Calculated properties

P at the Σ9 (221)[1-10] symmetric tilt grain boundary in fcc Rh, one solute atom per 0.87 nm² / DFT-r2SCAN (remark: this method missed its lab check) / E$_{seg}$,min (from a bulk Rh substitutional site, negative if bound): -1.75 eV
a-Si$_2$N$_2$O with mixed termination (1.7 NH$_2$ + 3.4 OH + 3.4 NH per nm²), reaction N-H* + Hf(NEtMe)4 → N-Hf(NEtMe)3* + HNEtMe (Hf(NEtMe)4 = tetrakis(ethylmethylamido)hafnium), simulation cell cross-section 1.18 nm² / HSE06-D3(BJ)//r²SCAN+rVV10 (remark: not checked against measurements; its edge-sharing tetrahedra may be unusually reactive; one patch of a glass that a learned potential made; the slab has a lower form) / reaction energy to the fully separated products, referenced to the separated reactants: -1.18 eV / reaction energy including product desorption, relative to the separated reactants, with the surface annealed: -1.39 eV